Computed values

Si dangling bond (backed by three O) with added Br near the interface of SiO2 on Si0.75Ge0.25(110) strained to Si, z = 4.3 Å into amorphous SiO₂, with z = 0 at interface 2 / HSE06 (remark: one site in one model; shallow levels aren't counted; a lower structure may be missing) / charge state with the lowest formation energy at every Fermi level in the Si₀.₇₅Ge₀.₂₅ gap: 0.00 e
near-interface germanium interstitial in HfO₂/SiO₂/strained Si₀.₇₅Ge₀.₂₅(001) (lattice-matched in plane to Si), 0.3 Å into the Si0.75Ge0.25 from interface 4, the lower (001) face of Si0.75Ge0.25 against SiO2, bonded to 3 Ge + 2 Si at charge +2, bonded to 1 Ge + 1 H + 1 Si at charge -1 / r2SCAN (remark: one site in one model; shallow levels aren't counted; the defect moves or rebonds away from this site) / charge state with the lowest formation energy at every Fermi level in the Si₀.₇₅Ge₀.₂₅ gap: 0.00 e